IrPt3Si4 (Pm) | PBE | N(E) within ~0.4 eV of EF: 0.233 states/eV per atom